Crystal & System & Method & Remark & Result \\
\hline
MoOBr4 on Mo(321) & - & optB88-vdW//rev-vdW-DF2 & the same calculation in rev-vdW-DF2 missed its lab check; some starts fell apart, so it may be short-lived & adsorption energy ΔE_ads (exothermic negative) -6.51 eV; ΔE_form (ref. Mo(s), HBr(g), H2O(g), H2(g)) -7.92 eV \\
SiH3N(CH3)2 + SiHCl3 → CH3N(CH3)SiH2SiCl3 + H2 (silylation, gas phase) & - & transition-state theory with Eckart tunneling on PBE0-D3(BJ)//ωB97X-D3(BJ) & not checked against measurements & log10(k∞/cm³ molecule⁻¹ s⁻¹) at 100 °C -41.0; log10(k∞/cm³ molecule⁻¹ s⁻¹) at 200 °C -35.7; log10(k∞/cm³ molecule⁻¹ s⁻¹) at 300 °C -32.1; log10(k∞/cm³ molecule⁻¹ s⁻¹) at 400 °C -29.6 \\
gas-phase dissociative electron attachment e⁻ + 2-C5F8 → CF3CCCF2⁻ + CF3 & parent molecule: octafluoro-2-pentyne & B2GP-PLYP-D3(BJ)//ωB97X-D3(BJ) & not checked against measurements & Eth (thermochemical, 0 K) 1.37 eV \\
clean Cu(100) & ordered monolayer of the phosphonic acid C11H25O3P (R-PO(OH)2 → RPO3H* + ½ H2, R = undecyl) & optB88-vdW on rev-vdW-DF2 geometries & not checked against measurements; a small difference, which magnifies errors & reaction energy per additional molecule as coverage goes from 3.94 to 4.51 nm⁻² (negative if favourable) -4.1 eV \\